First-principles data

supported Co_4 cluster on bare β-phase Si3N4(0001), unreacted with the surface
functional: r2SCAN+rVV10
remark: this method missed its lab check; an atom lies within the surface; the surface is metastable, as it has a lower form
energy of the heaped or upright form less the flat-lying form: 0.32 eV

a 6-atom Bi cluster on bare α-Al2O3(0001), unreacted with the surface
functional: PBEsol
remark: the same calculation in r2SCAN+rVV10 missed its lab check; the flat form isn't level
energy of the heaped or upright form less the flat-lying form: -0.76 eV

Ru4 cluster adsorbed on monolayer WSe2, unreacted with the surface
functional: PBEsol
remark: the same calculation in r2SCAN+rVV10 missed its lab check
energy of the heaped or upright form less the flat-lying form: -1.17 eV

Ru_3 adsorbed on F-covered α-cristobalite SiO2(101) (4.9 F/nm²), unreacted with the surface
functional: rev-vdW-DF2
remark: the same calculation in r2SCAN+rVV10 missed its lab check; rests on an intact structure that is metastable against reacting with the surface
energy of the heaped or upright form less the flat-lying form: -0.27 eV

6-atom Rh cluster on the Mo(110) surface, unreacted with the surface
functional: r2SCAN+rVV10
remark: this method missed its lab check
energy of the heaped or upright form less the flat-lying form: 2.91 eV

3-atom bismuth cluster on oxygen-covered Ru(0001) (1/4 monolayer, hcp hollows, 2×2), unreacted with the surface
functional: r2SCAN+rVV10
remark: this method missed its lab check; the slab's magnetism may be an artefact
energy of the heaped or upright form less the flat-lying form: 2.76 eV

Sb3 cluster adsorbed on monolayer MoS2, unreacted with the surface
functional: PBEsol
remark: the same calculation in r2SCAN+rVV10 missed its lab check
energy of the heaped or upright form less the flat-lying form: 1.08 eV

Ti_5 cluster on the bare buckled-dimer Si(100) surface in its p(2×2) cell, unreacted with the surface
functional: rev-vdW-DF2
remark: the same calculation in r2SCAN+rVV10 missed its lab check; an atom lies within the surface; a larger cell may hold a lower, longer shape; rests on an intact structure that is metastable against reacting with the surface; the flat form isn't level
energy of the heaped or upright form less the flat-lying form: 0.85 eV

Pt_4 on clean TiN(100), unreacted with the surface
functional: PBEsol
remark: the same calculation in r2SCAN+rVV10 missed its lab check; a larger cell may hold a lower, longer shape
energy of the heaped or upright form less the flat-lying form: -0.90 eV

Au_3 cluster on the bare buckled-dimer Ge(100) surface in its p(2×2) cell, unreacted with the surface
functional: r2SCAN+rVV10
remark: this method missed its lab check; may include a change of the surface itself; an atom lies within the surface; rests on an intact structure that is metastable against reacting with the surface
energy of the heaped or upright form less the flat-lying form: 0.71 eV

cluster of 4 iridium atoms on an octahedrally coordinated (1T) PtSe2 monolayer, unreacted with the surface
functional: r2SCAN+rVV10
remark: this method missed its lab check; a much lower form may have been missed; rests on an intact structure that is metastable against reacting with the surface; the program warned about an electronic state
energy of the heaped or upright form less the flat-lying form: -0.89 eV

Ni_2 supported on single-layer h-BN, unreacted with the surface
functional: HSE06+D3(BJ)//r2SCAN+rVV10
remark: the same calculation in r2SCAN+rVV10 missed its lab check; the program warned about an electronic state
energy of the heaped or upright form less the flat-lying form: -0.11 eV